First-principles data

- amorphous Sn–In–Hf–Zn–O (18.2 at.% Sn, 8.2 at.% In, 6.1 at.% Hf, 3.2 at.% Zn and 64.2 at.% O): r²SCAN+rVV10 (remark: a learned potential made the glass) harmonic cV at 500 K 0.412 kJ/(kg K), harmonic cV at 600 K 0.425 kJ/(kg K)
- amorphous ZrAlN (atomic ratio Zr:Al:N = 50:19:31): DFT-r2SCAN (remark: a learned potential made the glass; not converged) Seebeck coefficient S at room temperature 0.7 uV/K
- amorphous Ta–Al–La–Si–O (17.8 at.% Ta, 8.1 at.% Al, 4.2 at.% La, 2.3 at.% Si and 67.6 at.% O): r²SCAN+rVV10 (remark: a learned potential made the glass; this method failed its lab check; its conductivities tend to be low) κAF(600 K) 0.834 W/mK
- amorphous In–Hf–O (28.1 at.% In, 9.9 at.% Hf and 62 at.% O): r²SCAN+rVV10 (remark: a learned potential made the glass) volumetric mass density 7.633 g/cm^3, modulus of elasticity 116.946 GPa, average cation coordination number 5.778, average bond length d_avg 2.142 Å, formation energy per atom (E_form) -2.336 eV per atom